Within LAK on r2SCAN geometries, an In atom (neighbours O at 2.10, 2.12, 2.13, 2.16 and 2.18 Å; nearest metal In at 2.91 Å; 6.88 Å from the defect) at interstitial H (charge 0; as a hydroxyl; nearest metals Ga at 2.4 Å, Zn at 2.6 Å, In at 2.7 Å, Ga at 3.2 Å and Zn at 3.2 Å) in low-density amorphous InGaZnO₄ (4.75 g/cm³) (remark: a learned potential made the glass; it may ionize in a larger cell) is found to have a s contribution to the local spin moment in the PAW sphere of 0.003 electrons, a l = 1 projected spin population in the atom's PAW augmentation sphere of 0.001 electrons and a d-projected spin population within the atomic PAW sphere of 0.000 electrons.